Computed values

crystal  symmetry  system  functional  remark  result
HfSiC2  R3m  Nb substituting for Hf, under +2.25% of biaxial strain in the (0001) plane (on the ordered crystal's own axes), 1 in 7  HSE  doubtful  net spin moment of the cell 1 μB
BaPb₂Zr₂TiO₉  P3m1, #156  -  MACE-MPA-0+D3(BJ) (machine-learned potential)  -  highest zone-centre vibration of the computed cell 777.5 cm⁻¹
Al₂B₃P₅ (010) surface  Cm, #8  3.4 Å film  HSE06@PBE  -  calculated band gap 2.33 eV
AuInSeTe  R3m, #160  -  PET-OMat-S (machine-learned potential)  -  elastic constant C44 6.83 GPa; Poisson's ratio (Hill average) 0.388; longitudinal speed of sound in a polycrystal 2.704 km/s; transverse speed of sound in a polycrystal 1.158 km/s; elastic Debye temperature 122.6 K